{"formula": "PrAsSe", "sg": "P4/nmm", "xc": "r²SCAN", "luminous transmittance T_lum for a 10 nm thin film [%]": 64}
{"formula": "YGe3", "sg": "#63", "xc": "r²SCAN", "luminous transmittance T_lum for a 10 nm thin film [%]": 22}